Q: What does r²SCAN give for Mg3MnS4 [P-43m, cubic]?
A: The electron band mass is 1.30 m₀.